First-principles data

r2SCAN run on pyrite-type platinum diphosphide in Pa-3 finished: a-axis length = 5.722 Å [measured: a = 5.68 Å (C2 (pyrite type))]
HSEsol run on Nb3Pd2 in I4/mmm, neutral O in an interstitial position, 25-atom cell finished: DOS near EF (about ±0.4 eV) = 0.560 states/eV per atom
r2SCAN run on Y3Cu2Al(1 1 0) surface in P4/mmm, 9.7 Å film finished: surface formation energy = 1.17 J/m^2
PBEsol run on Ga4As2PBi in P-42m finished: excess enthalpy over a mechanical mixture of P-43m Ga4As3Bi and P-43m Ga4P3Bi = 2.541 meV atom⁻¹
LDA run on Ba2Ga3Si in Fmmm finished: DOS near EF (about ±0.4 eV) = 0.521 states/eV per atom
SevenNet-l3i5 (machine-learned potential) run on Ga2AlP2As in Fmmm finished: volume = 17.2 Å^3/atom
PBEsol run on Cd2ZnS2Te in Cm finished: directionally averaged hole effective mass (harmonic mean) = 0.567 m_e, arithmetic mean of the Voigt and Reuss shear moduli = 19.68 GPa, isotropic Young's modulus in the Voigt–Reuss–Hill (VRH) scheme = 52.94 GPa, polycrystalline Poisson's ratio ν (Hill average) = 0.345, polycrystalline longitudinal sound velocity = 3.982 km s⁻¹
r2SCAN+rVV10 run on LaNi9In2(1 0 0) surface in P4/mbm, 8.2 Å film finished: total magnetic moment per atom = 0.33 μ_B/atom
HSE06 run on NbPtGe in Pnma finished: DOS near EF (about ±0.4 eV) = 0.427 states/eV per atom
HSE06 run on Sc2Ni6Si, thin film exposing the (0001) face, about 11 Å thick (on the ordered crystal's own axes), with Fe for the outermost Ni finished: calculated band gap = 0.00 eV
PBEsol run on gadolinium diboride, thin film exposing the (11-20) face, about 8 Å thick finished: DOS near EF (about ±0.2 eV) = 0.465 states/eV per atom, spin polarization P close to the Fermi level = -25.97 %, maximum site-projected spin moment = 6.977 Bohr magnetons
r2SCAN+rVV10 run on Hf3Zn2In in P4/mmm finished: formation energy from the elements = -0.22 eV/atom
r2SCAN run on Co2Ni3Cu2(1 0 0) surface in I4mm, 4.9 Å film finished: electron work function = 4.64 eV
BEEF-vdW run on Mo2P3As in Cm (remark: doubtful: it includes the strain energy of another functional's geometry) finished: formation energy from the elements = -0.41 eV/atom
r2SCAN run on TaWIr3Co3 in Amm2, substitutional Mn on the Ir site (site 1 of 2), 1 in 12 finished: DOS near EF (about ±0.4 eV) = 0.681 states/eV per atom
r2SCAN+SOC run on V5Au in Cmmm finished: DOS near EF (about ±0.2 eV) = 0.867 states/eV per atom
WC run on CoCu3Al4(1 1 0) surface in P4/mmm, 4.1 Å film finished: total magnetic moment per atom = 0.09 μ_B/atom
GAM run on CuAgAl2S2Te2 in P1 finished: arithmetic mean of the Voigt and Reuss shear moduli = 21.77 GPa, isotropic Young's modulus in the Voigt–Reuss–Hill (VRH) scheme = 56.01 GPa, ω_max(Γ) of the simulation cell = 373.3 cm⁻¹, polycrystalline Poisson's ratio ν (Hill average) = 0.286, polycrystalline longitudinal sound velocity = 4.073 km s⁻¹, polycrystalline transverse sound velocity = 2.228 km s⁻¹
PBEsol run on Ag6Cu3AlIn2 in C2/m finished: DOS near EF (about ±0.4 eV) = 0.303 states/eV per atom, ω_max(Γ) of the simulation cell = 256.5 cm⁻¹, excess enthalpy over a mechanical mixture of P4/mmm Ag2CuAl and P4/mmm Ag2CuIn = 4.778 meV atom⁻¹
PBEsol run on HfTiGe in P31m, neutral Ge vacancy (next to 6 Hf and 3 Ti), 27-atom cell, from the pure elements finished: energy of formation = 4.34 eV
PBEsol run on LaCo2 in Fd-3m, Rh substituting for Co, 6.25% Rh finished: total magnetization of the cell = 5.075 Bohr magnetons, maximum site-projected spin moment = 0.479 Bohr magnetons
PBEsol run on TiGeO4 in Pmc21, substitutional Cl on the O site (next to 2 Ge and 1 Ti), 1 in 16 finished: average nearest-neighbor distance at the 3-coordinate dopant site = 2.570 Å, relative change in volume per atom = 13.92 %
optPBE-vdW run on PtCuPS2 in Cmc21, neutral Ar interstitial, 30-atom cell finished: calculated energy of the lowest unoccupied state relative to the highest occupied state = 0.189 eV
r2SCAN run on Mn6B2Si in Immm, neutral B vacancy (10-fold site), 36-atom cell finished: average outward displacement of the defect's nearest neighbors = -0.038 Å, displacement d_max of the most displaced host atom = 0.163 Å
PBEsol run on GdO2(0 1 0) surface in C2/m, 7.8 Å film finished: electron affinity = 1.92 eV
r2SCAN run on Mn4Al3GaGe4 in I4mm finished: volume = 14.9 Å^3/atom
LDA run on Pb3Hg3SeTe2S3 in Cm (remark: doubtful: it includes the strain energy of another functional's geometry) finished: excess enthalpy over a mechanical mixture of Cm Pb3Hg3SeTe5 and Cm Pb3Hg3SeS5 = 25.91 meV atom⁻¹
HISS run on wurtzite-stannite Cu2CdGeS4 in Pmn21, Bi substituting for Cd, 1 in 4 finished: calculated energy of the lowest unoccupied state relative to the highest occupied state = 1.218 eV, total magnetization of the cell = 1 Bohr magnetons, maximum site-projected spin moment = 0.330 Bohr magnetons
HSE06 run on La2Ag3Zn4In in P-4m2 finished: DOS near EF (about ±0.4 eV) = 0.581 states/eV per atom
HISS run on LaAuAs, thin film exposing the (11-20) face, about 9 Å thick (on the ordered crystal's own axes), with Cu for the outermost Au (remark: doubtful: this k-mesh is coarse for a metal) finished: electron work function = 3.24 eV
BEEF-vdW run on Sc4PdNi2Zn in R-3m, Mn substituting for Sc (next to 4 Ni, 1 Pd and 3 Zn), 1 in 16 finished: DOS near EF (about ±0.4 eV) = 0.778 states/eV per atom, spin polarization P close to the Fermi level = -2.40 %, total magnetization of the cell = 3.884 Bohr magnetons, maximum site-projected spin moment = 3.762 Bohr magnetons
HSE06 run on TaCrN in P31m (remark: doubtful: it includes the strain energy of another functional's geometry) finished: formation energy from the elements = -0.22 eV/atom